## ReCdF6 [R-3, no. 148]
DFT-r2SCAN results
average spin moment m_s per Re site including the moments it induces: 3 Bohr magnetons

## RuNi2S4 [Imma, no. 74]
DFT-r2SCAN results
average spin moment m_s per Ru site including the moments it induces: 0.75 Bohr magnetons

## NaGdTe4 [P4/nbm]
r²SCAN+rVV10 results
average spin moment m_s per Gd site including the moments it induces: 7 Bohr magnetons

## nickel selenate [Cmcm, no. 63]
r²SCAN+U results
average spin moment m_s per Ni site including the moments it induces: 2 Bohr magnetons